Simulation summary

With DFT-PBEsol, we obtain for Ti<sub>3</sub>Mo<sub>3</sub>Au<sub>2</sub> (No. 155) an average volume per atom of 16 Å³ per atom.
Calculations on Sr<sub>3</sub>Ca<sub>2</sub>Bi<sub>2</sub>O<sub>2</sub> (No. 115) with HSE12s yield a calculated bandgap energy of 1.2 eV.